Simulation summary

cubic carbon [Fd-3m], substitutional Ru (RuC), charge -1, spin 1/2, about C3v symmetry, nucleus: C with 3 C at 1.49 to 1.51 Å and 1 Ru at 1.83 Å, 1.83 Å from the atom with the most spin, mean of 3 alike | r²SCAN on HSE06 geometries (remark: in a test radical the isotropic part was over 25% off the all-electron value) | isotropic HFCC for ¹³C 1.08 MHz | anisotropic ¹³C HFC A_aniso (A∥ = A_iso + 2A_aniso) 2.27 MHz